rev-vdW-DF2 predicts that Ga(NEt2)3 adsorbed on bare Cu(111) (intact molecule, surface coverage 0.67 nm^-2) (remark: the same calculation in r2SCAN+rVV10 missed its lab check; counts from the monomer, though the vapour can be largely dimers) has an adsorption energy (negative if bound) of -1.67 eV.

HSE06-D3//r2SCAN+rVV10 predicts that HNEt2 adsorbed on fluorinated monoclinic HfO2(-111), with 18.3 F per nm² (intact molecule, surface coverage 0.76 nm^-2) (remark: not checked against measurements; the surface is metastable, as it has a lower form; a bond of the surface opens) has an adsorption energy (negative if bound) of -1.39 eV.

RPBE-D3//r2SCAN+rVV10 gives Ru(EtCp)2 adsorbed on bare rutile SnO2(110) (intact molecule, surface coverage 0.78 nm^-2) (remark: not checked against measurements; depends on the slab's thickness) an adsorption energy (negative if bound) of -1.27 eV.

optB88-vdW//rev-vdW-DF2 predicts that MoBr4 adsorbed on Si-terminated tetragonal MoSi2(112) (remark: the same calculation in rev-vdW-DF2 missed its lab check) has an adsorption energy (negative if bound) of -2.96 eV and a formation energy (against Mo(s), HBr(g) and H2(g)) of -4.13 eV.